Task: estimate the PBE+D3(BJ) result for a freestanding sheet of ordered WSe1.5Te0.5 (C2/m, No. 12) (layer number N = 1).
Answer: cleavage energy 0.58 J/m²

Q: What does PET-OMAD-S (machine-learned potential) give for LaY3Se4 (Pm-3m, No. 221)?
A: The mean atomic volume is 24.1 Å3/atom.

Q: What does PBEsol give for Pt_Ru in IrRu (R-3m, No. 166) (1-in-16 replacement)?
A: The density of electronic states g(E) within roughly 0.4 eV on either side of the Fermi level is 0.936 states/eV per atom.

Q: What does PBEsol give for a (110)-oriented fct FePt surface (film thickness 7.6 Å)?
A: The surface energy γ is 2.57 J/m².